Simulation summary

Q: What does r2SCAN + SOC give for monoclinic YAM?
A: The valence spin splitting is 0.00 meV, the valence spin splitting coefficient α is 0.00 eV Å, the conduction spin splitting is 0.00 meV and the conduction spin splitting coefficient α is 0.00 eV Å.

Task: estimate the DFT (r2SCAN) result for Li4Ag4Au (I4/mmm).
Answer: reflectance (450 nm) 79 %, reflectance (550 nm) 84 %, reflectance (633 nm) 86 % and reflectance (650 nm) 86 %

Task: estimate the r2SCAN shifted to the HSE06 gap + SOC result for K2YbMgP2 (P-4m2).
Answer: refractive index at long wavelengths 2.67, electronic permittivity 7.13, refractive index at 589 nm 2.34, birefringence at long wavelengths 0.205, birefringence at 589 nm 0.041 and onset of direct absorption at 1 per μm 1.28 eV

Task: estimate the DFT (r2SCAN) result for CeHo3S6 (P21/m).
Answer: electron mass (along b) 0.47 m_e, electron mass (at 8° from the normal to the ab plane) 0.92 m_e and electron mass (at 8° from a) 1.6 m_e